With DFT (LDA), we obtain for hcp caesium a density of states within about 0.2 eV of the Fermi energy of 1.257 states/eV per atom and a mean carrier speed at the Fermi energy of 5.337 10⁵ m/s.

Calculations on Sr2FeVO6 in P4/mmm with DFT-PBE yield a density of states within about 0.2 eV of the Fermi energy of 0.266 states/eV per atom, a spin polarisation in the vicinity of the Fermi level of -32.62 % and a largest local magnetic moment (spin contribution) of 2.640 μ_B.

Calculations on ZrTa2NbN4 in Cmmm with DFT-PBEsol yield a density of states within about 0.2 eV of the Fermi energy of 0.385 states/eV per atom.

With DFT-PBE, we obtain for Hf3ZrTiN5 in Imm2 (+4.5% [010]/[100] shear strain) a density of states within about 0.2 eV of the Fermi energy of 0.345 states/eV per atom, a strain energy per atom of 9.184 meV per atom and a τ of 5.828 GPa.